First-principles data

Crystal  System  Functional  Remark  Stable charge with the Fermi level at the VBM of amorphous InGaZnO4 [e]  Stable charge with the Fermi level at the CBM of amorphous InGaZnO4 [e]
O vacancy–NH complex near the amorphous SiO2/amorphous InGaZnO4 interface (model 2)  3.2 Å from interface 1 on the amorphous InGaZnO4 side  HSE06  one site in one model; shallow levels aren't counted; the passivant doesn't stay bonded at the defect; includes a wider rearrangement of the stack  2  0.00